Computed values

r2SCAN+U gives Mg5Co2O8 in Immm, orthorhombic (remark: the magnetic order is undecided) a site magnetic moment (max.) of 2.61 Bohr magnetons, a saturation magnetisation μ_0M_s of 0.00 T and an energy gain of the FM state over the most stable alternative spin configuration of -6 meV per magnetic atom.
DFT-r2SCAN predicts that Y3Ni2 in C2/m, monoclinic has a site magnetic moment (max.) of 0.07 Bohr magnetons, a saturation magnetisation μ_0M_s of 0.04 T, a magnitude of the spin polarization at the Fermi level of 19 % and an energy gain of the FM state over the most stable alternative spin configuration of 11 meV per magnetic atom.
r2SCAN+rVV10 gives pyrochlore Ca2Ru2O7 a site magnetic moment (max.) of 1.36 Bohr magnetons, a saturation magnetisation μ_0M_s of 0.00 T and an energy gain of the FM state over the most stable alternative spin configuration of -138 meV per magnetic atom.
r2SCAN+U+rVV10 gives Cu5O4Cl in P21/m, monoclinic a site magnetic moment (max.) of 0.66 Bohr magnetons, a saturation magnetisation μ_0M_s of 0.18 T, a magnitude of the spin polarization at the Fermi level of 91 % and an energy gain of the FM state over the most stable alternative spin configuration of -26 meV per magnetic atom.
DFT-r2SCAN predicts that AmTe in Fm-3m, cubic has a site magnetic moment (max.) of 6.65 Bohr magnetons, a saturation magnetisation μ_0M_s of 1.20 T, a magnitude of the spin polarization at the Fermi level of 97 % and an energy gain of the FM state over the most stable alternative spin configuration of 43 meV per magnetic atom.
DFT-PBEsol gives Pb3HgRu4O14 in R-3m (remark: the magnetic order is undecided) a site magnetic moment (max.) of 0.18 Bohr magnetons, a saturation magnetisation μ_0M_s of 0.04 T, a magnitude of the spin polarization at the Fermi level of 1 % and an energy gain of the FM state over the most stable alternative spin configuration of 1 meV per magnetic atom.
DFT-r2SCAN predicts that Mg2VB4 in R-3m, rhombohedral has a site magnetic moment (max.) of 0.84 Bohr magnetons, a saturation magnetisation μ_0M_s of 0.00 T, a magnitude of the spin polarization at the Fermi level of 0.00 % and an energy gain of the FM state over the most stable alternative spin configuration of -53 meV per magnetic atom.
DFT-r2SCAN gives Gd2Zr2O7 in Amm2, orthorhombic a site magnetic moment (max.) of 6.86 Bohr magnetons, a saturation magnetisation μ_0M_s of 0.00 T and an energy gain of the FM state over the most stable alternative spin configuration of -2 meV per magnetic atom.
DFT-r2SCAN predicts that Tc33Ni9Pd22 in P-6m2, hexagonal (remark: the magnetic order is undecided) has a site magnetic moment (max.) of 0.31 Bohr magnetons, a saturation magnetisation μ_0M_s of 0.04 T, a magnitude of the spin polarization at the Fermi level of 6 % and an energy gain of the FM state over the most stable alternative spin configuration of 0.0 meV per magnetic atom.
r2SCAN+rVV10 gives NaLaTi2Bi2O2 in P4/nmm, tetragonal a site magnetic moment (max.) of 0.56 Bohr magnetons, a saturation magnetisation μ_0M_s of 0.00 T, a magnitude of the spin polarization at the Fermi level of 0.00 % and an energy gain of the FM state over the most stable alternative spin configuration of -34 meV per magnetic atom.
DFT-r2SCAN predicts that Fe4GaAl3 in Pmmm has a site magnetic moment (max.) of 2.51 Bohr magnetons, a saturation magnetisation μ_0M_s of 0.00 T and a magnitude of the spin polarization at the Fermi level of 0.00 %.
DFT-r2SCAN gives Bi12BO20 in I23 a site magnetic moment (max.) of 0.15 Bohr magnetons, a saturation magnetisation μ_0M_s of 0.02 T, a magnitude of the spin polarization at the Fermi level of 100 % and an energy gain of the FM state over the most stable alternative spin configuration of 14 meV per magnetic atom.
DFT-r2SCAN gives Mg2Cr3N5 in R-3m, rhombohedral a site magnetic moment (max.) of 2.13 Bohr magnetons, a saturation magnetisation μ_0M_s of 0.00 T, a magnitude of the spin polarization at the Fermi level of 0.00 % and an energy gain of the FM state over the most stable alternative spin configuration of -19 meV per magnetic atom.
DFT-r2SCAN predicts that Mg2Ti3Ta4N9 in R-3m has a site magnetic moment (max.) of 0.42 Bohr magnetons, a saturation magnetisation μ_0M_s of 0.03 T, a magnitude of the spin polarization at the Fermi level of 16 % and an energy gain of the FM state over the most stable alternative spin configuration of -6 meV per magnetic atom.
DFT-r2SCAN gives Na2BiCu4O8 in P2/c (remark: the magnetic order is undecided) a site magnetic moment (max.) of 0.33 Bohr magnetons, a saturation magnetisation μ_0M_s of 0.06 T, a magnitude of the spin polarization at the Fermi level of 85 % and an energy gain of the FM state over the most stable alternative spin configuration of -0.1 meV per magnetic atom.
DFT-r2SCAN gives TaV2ZnC2 in P63/mmc a site magnetic moment (max.) of 0.43 Bohr magnetons, a saturation magnetisation μ_0M_s of 0.00 T, a magnitude of the spin polarization at the Fermi level of 0.00 % and an energy gain of the FM state over the most stable alternative spin configuration of -7 meV per magnetic atom.